DFT results

Calculations on CHOH(ads) on the mixed Si–Ti termination of C54-TiSi2(131) (unit cell edges a < b < c) with rev-vdW-DF2 yield a shortest interfacial C–Si bond, adsorbate C to surface Si of 1.86 Å, a shortest interfacial C–Ti bond, adsorbate C to surface Ti of 2.23 Å, a shortest interfacial O–Ti bond, adsorbate O to surface Ti of 2.10 Å, an adsorbate C–H bond length of 1.11 Å, an adsorbate C–O bond length of 1.47 Å and an adsorbate O–H bond length of 0.98 Å. Calculations on CH3N(CH)CHCH on the Co/Si-terminated (110) surface of CoSi2 with rev-vdW-DF2 yield a shortest interfacial C–Si bond, adsorbate C to surface Si of 1.88 Å, a shortest interfacial C–Co bond, adsorbate C to surface Co of 2.07 Å, a C–C bond length in the adsorbate of 1.41 Å and a max. C-N bond length (adsorbate) of 1.47 Å. Calculations on adsorbed CH3C(CH2)CH3 on tetragonal WSi2(112) (Si termination, Si precoverage 14.5 nm⁻²) (lateral cell area: 1.24 nm²) with rev-vdW-DF2 (remark: the surface itself rearranges; an adsorbed state may be short-lived; the search may have missed a lower arrangement of the layer) yield a shortest interfacial C–Si bond, adsorbate C to surface Si of 1.93 Å and a length of the longest C-C bond within the adsorbed species of 1.57 Å. With rev-vdW-DF2, we obtain for HCN on Mo3Si(110) with Si termination and an N precoverage of 11.8 per nm² (lateral cell area: 1.35 nm²) (remark: the surface itself rearranges; the layer rearranges into a higher form than its reference, and a lower one may exist; the layer has a lower arrangement that the search missed; may include a further rebuilding of the surface) a shortest interfacial C–Si bond, adsorbate C to surface Si of 1.82 Å, a shortest interfacial C–Mo bond, adsorbate C to surface Mo of 2.20 Å, a shortest interfacial N–Mo bond, adsorbate N to surface Mo of 2.01 Å, an adsorbate C–H bond length of 1.10 Å and an adsorbate C–N bond length of 1.41 Å. Calculations on Cp adsorbed on Si-terminated NiSi2(111) precovered with 5.2 CH3 per nm² (lateral cell area: 1.15 nm²) with rev-vdW-DF2 yield a shortest interfacial C–Si bond, adsorbate C to surface Si of 1.98 Å and a length of the longest C-C bond within the adsorbed species of 1.49 Å. With rev-vdW-DF2, we obtain for CH3 adsorbed on Si-terminated NbSi2(10-12) with 9.8 × 10¹⁴ atoms/cm² of predeposited Si (lateral cell area: 1.53 nm²) a shortest interfacial C–Si bond, adsorbate C to surface Si of 1.89 Å and an adsorbate C–H bond length of 1.10 Å.